{"compound": "Sr8Al12SnO24", "space_group": "Pm-3m", "system": "(110) surface", "method": "DFT (r2SCAN)", "specific surface energy [J m⁻²]": 1.05}
{"compound": "B1 Ni8 Pt8", "space_group": "No. 38", "method": "DFT (r2SCAN)", "maximum on-site magnetic moment [μ_B]": 1.00, "μ0M [T]": 0.48, "magnitude of the spin polarisation P at the Fermi energy [%]": 61, "energy by which FM order is favored over the best competing order [meV per magnetic atom]": 7}
{"compound": "Ac2 Ba1 O4", "space_group": "No. 166", "system": "(0001) facet", "method": "r²SCAN+rVV10", "specific surface energy [J m⁻²]": 0.95}
{"compound": "Ga1 In1 N2", "space_group": "No. 113", "method": "DFT (r2SCAN)", "volumetric mass density [g cm⁻³]": 6.61, "energy relative to the most stable decomposition products [meV/atom]": 50, "cohesive energy per atom [eV per atom]": 4.03}
{"compound": "H1 I2 K3", "space_group": "No. 62", "method": "r²SCAN+rVV10", "volumetric mass density [g cm⁻³]": 2.83, "energy relative to the most stable decomposition products [meV/atom]": 32, "cohesive energy per atom [eV per atom]": 2.53}
{"compound": "Be1 Co3 Si2", "space_group": "No. 19", "method": "DFT (r2SCAN)", "formation energy per atom [eV per atom]": -0.41}
{"compound": "Cu1 N24 Si6 Ta15", "space_group": "No. 189", "method": "DFT (r2SCAN)", "formation energy per atom [eV per atom]": -1.23}
{"compound": "B2 Co1 Ir5 Mg2", "space_group": "No. 127", "method": "DFT (r2SCAN)", "calculated VBM–CBM gap [eV]": 0.00}